First-principles data

K3RbCd4Cl12 in Im-3m / RPBE (remark: doubtful: it includes the strain energy of another functional's geometry) / formation energy per atom: -1.38 eV atom⁻¹
TaW2Mo2C5 in P3m1 / r2SCAN+SOC / formation energy per atom: -0.23 eV atom⁻¹
orthorhombic ZrPtSi in Pnma, No. 62 / DFT-PBE / formation energy per atom: -1.16 eV atom⁻¹
eta2-AlCu in C2/m, No. 12 / DFT-r2SCAN / formation energy per atom: -0.24 eV atom⁻¹ [lab value: formation enthalpy -9.5 kcal/mol (298 K)]
hexagonal LaAu₃ in P6₃/mmc, No. 194 / vdW-DF-cx (remark: doubtful: it includes the strain energy of another functional's geometry) / formation energy per atom: -0.64 eV atom⁻¹
trigonal ScAlSe₃ in P3m1, No. 156, isolated sheet, 1 ML / r2SCAN+D3(BJ) / formation energy per atom: -1.41 eV atom⁻¹
orthorhombic Ag₂PbSiS₄ in Aem2, No. 39 / DFT-r2SCAN (remark: doubtful: it includes the strain energy of another functional's geometry) / formation energy per atom: -0.40 eV atom⁻¹
marcasite-type iron diselenide in Pnnm, No. 58 / PET-OMat-S (machine-learned potential) / formation energy per atom: -0.36 eV atom⁻¹ [lab value: formation enthalpy -108.7 kJ/mol (298 K)]